| Compound | Case | Theory | Remark | Initial-state Ga 1s core-level shift (CLS) from the mean Ga binding energy in the defect-free film [eV] | Initial-state contribution to the Ga 1s binding energy shift, referenced to the same atom with no defect present [eV] |
|---|---|---|---|---|---|
| amorphous In-Ga-Zn oxide (In:Ga:Zn = 1:4:1) | Ga atom (bonded to 4 O; 2.60 Å from the defect) at interstitial H (charge +1; as a hydroxyl; nearest metals Ga at 2.3 Å, In at 2.5 Å, In at 2.5 Å, Ga at 2.6 Å and Ga at 2.8 Å) | DFT (r2SCAN) | not checked against measurements; a learned potential made the glass; without the cell's charged background, about 0.2 eV higher per unit of positive charge; with the core hole its sign may differ | 0.10 | 0.24 |
| amorphous oxide with a metal composition of In:Ga:Zn = 3:2:1 | Ga atom (bonded to 4 O; 3.90 Å from the defect) at an O vacancy (charge +2; the missing O was bonded to 2 In, 1 Ga and 1 Zn; nearest metals In at 2.3 Å, In at 2.3 Å, Ga at 2.3 Å, Zn at 2.4 Å and Ga at 3.6 Å) | DFT (r2SCAN) | not checked against measurements; a learned potential made the glass; includes a lasting rearrangement of the glass; without the cell's charged background, about 0.2 eV higher per unit of positive charge; with the core hole its sign may differ | 0.01 | -0.04 |
| amorphous Ga-Zn-O with Ga:Zn = 1:1 | Ga atom (bonded to 4 O; 3.21 Å from the defect) at an O vacancy holding two H (charge +2; as one H on metal and a hydroxyl; the missing O was bonded to 2 Ga and 1 Zn; nearest metals Ga at 1.7 Å, Ga at 1.9 Å, Zn at 2.3 Å, Zn at 2.7 Å and Ga at 3.4 Å) | DFT (r2SCAN) | not checked against measurements; a learned potential made the glass; without the cell's charged background, about 0.2 eV higher per unit of positive charge; with the core hole its sign may differ | -0.01 | -0.02 |
| amorphous Ga2O3 | Ga atom (bonded to 4 O; to 5 O without the defect; 2.63 Å from the defect) at an O vacancy holding one H (charge -1; as H on metal; the missing O was bonded to 3 Ga; nearest metals Ga at 1.4 Å, Ga at 1.5 Å, Ga at 2.6 Å, Ga at 2.8 Å and Ga at 3.4 Å) | DFT (r2SCAN) | not checked against measurements; a learned potential made the glass; the structure isn't a minimum in HSE06; metals trap two of the electrons; without the cell's charged background, about 0.2 eV higher per unit of positive charge; with the core hole its sign may differ | 0.46 | 0.27 |
| amorphous Ga-Zn-O with Ga:Zn = 5:1 | Ga atom (bonded to 4 O; 3.81 Å from the defect) at an O vacancy holding two H (charge 0; as two H on metals; the missing O was bonded to 3 Ga; nearest metals Ga at 1.7 Å, Ga at 1.9 Å, Ga at 2.0 Å, Ga at 3.2 Å and Zn at 3.2 Å) | DFT (r2SCAN) | not checked against measurements; a learned potential made the glass; includes a lasting rearrangement of the glass; with the core hole its sign may differ | -0.07 | -0.18 |
| amorphous In-Ga-O with In:Ga = 1:2 | Ga atom (bonded to 4 O; 2.89 Å from the defect) at interstitial H (charge -1; as H on metal; nearest metals Ga at 1.6 Å, Ga at 2.0 Å, Ga at 2.9 Å, Ga at 3.0 Å and In at 3.1 Å) | DFT (r2SCAN) | not checked against measurements; a learned potential made the glass; usually not the lowest form at this charge; without the cell's charged background, about 0.2 eV higher per unit of positive charge; with the core hole its sign may differ | -0.08 | -0.14 |
| amorphous Ga-Zn-O with Ga:Zn = 2:1 | Ga atom (bonded to 4 O; 3.36 Å from the defect) at interstitial H (charge -1; as H on metal; nearest metals Zn at 1.7 Å, Ga at 1.7 Å, Ga at 3.2 Å, Ga at 3.3 Å and Ga at 3.4 Å) | DFT (r2SCAN) | not checked against measurements; a learned potential made the glass; usually not the lowest form at this charge; includes a lasting rearrangement of the glass; without the cell's charged background, about 0.2 eV higher per unit of positive charge; with the core hole its sign may differ | 0.02 | 0.00 |
| amorphous In-Ga-O with In:Ga = 1:5 | Ga atom (with a share of the trapped electrons; neighbours O at 1.94, 1.98, 2.04 and 2.10 Å; nearest metal Ga at 2.55 Å; 1.72 Å from the defect) at an O vacancy (charge 0; the missing O was bonded to 3 Ga; nearest metals Ga at 1.4 Å, Ga at 1.7 Å, Ga at 2.8 Å, Ga at 3.1 Å and Ga at 3.3 Å) | DFT (r2SCAN) | not checked against measurements; a learned potential made the glass; includes a lasting rearrangement of the glass; with the core hole its sign may differ | 0.33 | 0.03 |
| amorphous Ga-Zn-O with Ga:Zn = 1:2 | Ga atom (with a share of the trapped electrons; neighbours O at 1.83, 1.91 and 1.91 Å; nearest metal Ga at 2.52 Å; 1.5 Å from the defect) at an O vacancy with one H 2.8 Å away (charge -1; as H on metal; the missing O was bonded to 3 Ga; the metals nearest to the vacant site are Ga at 1.5 Å, Ga at 1.6 Å, Ga at 2.5 Å, Zn at 3.3 Å and Zn at 3.7 Å) | DFT (r2SCAN) | not checked against measurements; a learned potential made the glass; metals trap two of the electrons, and in HSE06 such forms are almost never as stable as charge +1; without the cell's charged background, about 0.2 eV higher per unit of positive charge; with the core hole its sign may differ | -0.01 | -0.32 |
| amorphous Ga-Zn-O with Ga:Zn = 1:5 | Ga atom (bonded to 4 O; 3.84 Å from the defect) at interstitial H (charge -1; as a hydroxyl; nearest metals Ga at 2.4 Å, Zn at 2.4 Å, Zn at 2.8 Å, Zn at 3.0 Å and Zn at 3.1 Å) | DFT (r2SCAN) | not checked against measurements; a learned potential made the glass; metals trap two of the electrons, and in HSE06 such forms are almost never as stable as charge +1; includes a lasting rearrangement of the glass; without the cell's charged background, about 0.2 eV higher per unit of positive charge; with the core hole its sign may differ | -0.08 | -0.01 |
| amorphous In-Ga-Zn oxide (In:Ga:Zn = 2:3:1) | Ga atom (bonded to 4 O and 1 H; to 4 O without the defect; 1.69 Å from the defect) at interstitial H (charge -1; as H on metal; nearest metals Zn at 1.6 Å, Ga at 1.7 Å, Ga at 3.2 Å, Ga at 3.5 Å and Zn at 3.6 Å) | DFT (r2SCAN) | not checked against measurements; a learned potential made the glass; usually not the lowest form at this charge; without the cell's charged background, about 0.2 eV higher per unit of positive charge; with the core hole its sign may differ | -0.11 | -0.37 |
| amorphous InGaZnO4 of low density (5.24 g/cm³) | Ga atom (bonded to 4 O; 3.31 Å from the defect) at interstitial H (charge +1; as a hydroxyl; nearest metals Zn at 2.5 Å, Zn at 2.6 Å, Ga at 3.3 Å, Zn at 3.4 Å and In at 3.4 Å) | DFT (r2SCAN) | not checked against measurements; a learned potential made the glass; includes a lasting rearrangement of the glass; without the cell's charged background, about 0.2 eV higher per unit of positive charge; with the core hole its sign may differ | 0.11 | -0.05 |
| amorphous oxide with a metal composition of In:Ga:Zn = 1:3:2 | Ga atom (bonded to 4 O and 1 H; to 4 O without the defect; 1.79 Å from the defect) at an O vacancy holding two H (charge 0; as two H on metals; the missing O was bonded to 1 Ga and 3 Zn; nearest metals Zn at 1.7 Å, Zn at 2.0 Å, Ga at 2.3 Å, Zn at 2.9 Å and Ga at 3.2 Å) | DFT (r2SCAN) | not checked against measurements; a learned potential made the glass; with the core hole its sign may differ | -0.16 | -0.17 |
| amorphous In-Ga oxide (In:Ga = 3:1) | Ga atom (bonded to 6 O; 3.71 Å from the defect) at interstitial H (charge -1; as H on metal; nearest metals In at 1.8 Å, In at 1.9 Å, In at 3.0 Å, In at 3.1 Å and In at 3.1 Å) | DFT (r2SCAN) | not checked against measurements; a learned potential made the glass; usually not the lowest form at this charge; without the cell's charged background, about 0.2 eV higher per unit of positive charge; with the core hole its sign may differ | -0.24 | -0.51 |
| amorphous oxide with a metal composition of In:Ga:Zn = 1:2:1 | Ga atom (bonded to 4 O; 3.40 Å from the defect) (the lower in shift of 2 such) at an O vacancy (charge +2; the missing O was bonded to 1 In, 1 Ga and 1 Zn; nearest metals Ga at 1.9 Å, Zn at 2.1 Å, In at 3.0 Å, In at 3.1 Å and In at 3.4 Å) | DFT (r2SCAN) | not checked against measurements; a learned potential made the glass; the structure isn't a minimum in HSE06; includes a lasting rearrangement of the glass; without the cell's charged background, about 0.2 eV higher per unit of positive charge; with the core hole its sign may differ | 0.43 | -0.18 |
| amorphous oxide with a metal composition of In:Ga:Zn = 4:1:1 | Ga atom (bonded to 4 O; 3.19 Å from the defect) at interstitial H (charge -1; as H on metal; nearest metals In at 1.8 Å, Zn at 2.0 Å, In at 2.6 Å, Ga at 3.0 Å and Ga at 3.2 Å) | DFT (r2SCAN) | not checked against measurements; a learned potential made the glass; usually not the lowest form at this charge; without the cell's charged background, about 0.2 eV higher per unit of positive charge; with the core hole its sign may differ | -0.03 | 0.10 |
| amorphous oxide with a metal composition of In:Ga:Zn = 1:1:2 | Ga atom (bonded to 4 O; 3.29 Å from the defect) at an O vacancy (charge 0; the missing O was bonded to 2 In and 2 Zn; nearest metals Zn at 1.6 Å, In at 1.9 Å, In at 2.4 Å, Zn at 2.6 Å and Ga at 3.3 Å) | DFT (r2SCAN) | not checked against measurements; a learned potential made the glass; with the core hole its sign may differ | -0.11 | -0.03 |